{"formula": "Pd₂SeTe", "case": "sheet", "xc": "DFT-r2SCAN", "remark": "doubtful", "workfunction [eV]": 5.15}
{"formula": "SnMoS₂Se₂", "case": "sheet", "xc": "DFT-PBEsol", "remark": "doubtful", "workfunction [eV]": 5.49}
{"formula": "SnGeTe₄", "case": "sheet", "xc": "DFT-PBEsol", "workfunction [eV]": 5.06}
{"formula": "MoWTe₄", "case": "sheet", "xc": "DFT-PBEsol", "workfunction [eV]": 4.45}
{"formula": "TiHfSSe₃", "case": "sheet", "xc": "DFT (LDA)", "workfunction [eV]": 5.64}
{"formula": "CoVS2Br2", "case": "sheet", "xc": "revPBE", "remark": "doubtful", "workfunction [eV]": 5.26}
{"formula": "TaS₂ (tantalum disulfide)", "case": "sheet", "xc": "DFT-PBEsol", "workfunction [eV]": 5.96}
{"formula": "ReMoS₄", "case": "sheet, biaxial in-plane strain ε = +6%", "xc": "DFT-r2SCAN", "workfunction [eV]": 4.73}
{"formula": "GeBiSbSe₄", "case": "sheet", "xc": "DFT (LDA)", "remark": "doubtful", "workfunction [eV]": 5.75}
{"formula": "AlGaMnS₄", "case": "sheet", "xc": "DFT-PBEsol", "remark": "doubtful", "workfunction [eV]": 3.74}
{"formula": "NbS₂ (niobium disulfide)", "case": "sheet, biaxial in-plane strain ε = +1.5%", "xc": "DFT-PBEsol", "workfunction [eV]": 5.33}
{"formula": "Sn₄Se₃STe₄", "case": "sheet, biaxial in-plane strain ε = -1%", "xc": "BLYP", "remark": "doubtful", "workfunction [eV]": 5.12}
{"formula": "TaTe₂ (tantalum ditelluride)", "case": "sheet", "xc": "revPBE", "remark": "doubtful", "workfunction [eV]": 4.35}
{"formula": "CrVCl₆", "case": "sheet, biaxial in-plane strain ε = +1.5%", "xc": "DFT-PBEsol", "workfunction [eV]": 5.83}
{"formula": "HfZrSn2Te8", "case": "sheet, -1.5% biaxial strain in its plane", "xc": "DFT-PBEsol", "workfunction [eV]": 4.90}
{"formula": "WSe2", "case": "sheet", "xc": "DFT-PBE", "workfunction [eV]": 4.98}